Simulation summary

TASK gives Ga$_{\mathrm{Mn}}$ (site 2 of 2) in alpha-manganese(II) molybdate (1 in 4) (remark: not the ground state) a net spin moment of the cell of 16 μB and a largest spin moment on one atom of 4.554 μB.
DFT-r2SCAN gives Y$_2$BiO$_2$ (Fmmm, No. 69) (remark: doubtful) a density of states within about 0.4 eV of the Fermi level of 0.135 states/eV per atom.